r2SCAN+rVV10 shifted to the HSE06 gap predicts that RbMnSb in P4/nmm has a RI (long-wavelength limit) of 2.78, an optical dielectric constant of 7.75, a real refractive index (589 nm) of 3.54, a static electronic birefringence of 0.241, a birefringence Δn at 589 nm of 0.586 and a direct-transition absorption onset at α = 1 × 10⁴ cm⁻¹ of 1.79 eV.
DFT (r2SCAN) predicts that Mn2NbSi in Fm-3m has a cell volume per atom of 14.0 Å3/atom.